Calculated properties

1. SrGa2P2 [P21/c]: r2SCAN conduction-band effective mass 0.49 m_e
2. ZnScAlS4 [#74]: r2SCAN conduction-band effective mass 0.41 m_e
3. GaCrMoO6 [#102]: r²SCAN+U conduction-band effective mass 2.80 m_e
4. Ra2MnNpO6 [#225]: r²SCAN+U conduction-band effective mass 6.20 m_e
5. Na3CaIn3Cl8 [#166]: r²SCAN+rVV10 conduction-band effective mass 0.61 m_e
6. PbCrTcO6 [#149]: r2SCAN conduction-band effective mass 3.30 m_e
7. NaLa2GaS5 [Cmc21]: r2SCAN conduction-band effective mass 0.69 m_e
8. Ba2FeO4 [#14]: r²SCAN+U conduction-band effective mass 20.00 m_e
9. AcCoH6 [#166]: r2SCAN conduction-band effective mass 0.69 m_e
10. Ba2SrTeO6 [#225]: r2SCAN conduction-band effective mass 0.45 m_e
11. Sb2SeS2 [Pnma]: r²SCAN+rVV10 conduction-band effective mass 0.23 m_e
12. K3WF7 [#8]: r²SCAN+U conduction-band effective mass 0.66 m_e
13. Tl2InVCl6 [#2]: r²SCAN+U+rVV10 conduction-band effective mass 4.70 m_e
14. PtSe2Br2 [C2/m]: r²SCAN+rVV10 conduction-band effective mass 1.30 m_e
15. AcScMoO6 [P312]: r2SCAN conduction-band effective mass 2.70 m_e
16. Zn2SnSe4 [#111]: r²SCAN+rVV10 conduction-band effective mass 0.18 m_e